DFT results

- SnMo3S7Te [P3m1], +4.5% shear strain between [1-100] and [0001]: PET-OMat-S+D3(BJ) (machine-learned potential) elastic strain energy 1.523 meV per atom, shear stress τ 0.549 GPa
- tetragonal Pt2PdFe9 [P4/mmm, no. 123], -1.5% uniaxial strain parallel to [001]: PET-OMat-S (machine-learned potential) elastic strain energy 0.156 meV per atom, uniaxial stress (+ tensile, − compressive) -0.298 GPa
- monoclinic FePt3Ni8 [P2/m, no. 10], +3% biaxial strain in (100), no Poisson relaxation: EAM (force field) elastic strain energy 26.22 meV per atom, mean in-plane stress (negative in compression) 11.13 GPa
- Mg2Hg2ZnTe5 [I-4m2], +2% biaxial strain in the (001) plane, other dimensions held: SevenNet-l3i5 (machine-learned potential) elastic strain energy 6.187 meV per atom, mean in-plane stress (negative in compression) 1.380 GPa
- Ni4Cu5Sn3 [P3m1], -0.5% biaxial strain in the (11-20) plane: PET-OMat-S (machine-learned potential) elastic strain energy 0.491 meV per atom, mean in-plane stress (negative in compression) -1.137 GPa
- TaV5Rh2 [P-4m2], -1% biaxial strain in the (001) plane: DFT (r2SCAN) elastic strain energy 4.632 meV per atom, mean in-plane stress (negative in compression) -5.153 GPa
- trigonal CsLiZrF6 [P312, no. 149], under biaxial strain of -3% in the (0001) plane: PET-MAD-S 1.6 (machine-learned potential) elastic strain energy 5.418 meV per atom, mean in-plane stress (negative in compression) -1.589 GPa
- Nb8Au [I4/mmm], +2% biaxial strain in the (001) plane: GFN1-xTB (tight binding) elastic strain energy 5.036 meV per atom, mean in-plane stress (negative in compression) 2.028 GPa
- tetragonal Al4SnSiTe2 [I-4, no. 82], under biaxial strain of +2% in the (001) plane: DFT (PBEsol) elastic strain energy 4.929 meV per atom, mean in-plane stress (negative in compression) 1.406 GPa
- rhombohedral Ag2SnCl6 [R-3, no. 148], under biaxial strain of -2% in the (0001) plane: PET-OMAD-S+D3(BJ) (machine-learned potential) elastic strain energy 3.547 meV per atom, mean in-plane stress (negative in compression) -1.286 GPa
- In3PAsSb [Pm], -2% biaxial strain in the (001) plane: PET-OMAD-S (machine-learned potential) elastic strain energy 7.801 meV per atom, mean in-plane stress (negative in compression) -2.171 GPa
- Ba2YFe3O8 [P4/mmm], -1.5% biaxial strain in the (100) plane: DFT (PBEsol) (remark: doubtful) elastic strain energy 4.642 meV per atom, mean in-plane stress (negative in compression) -3.970 GPa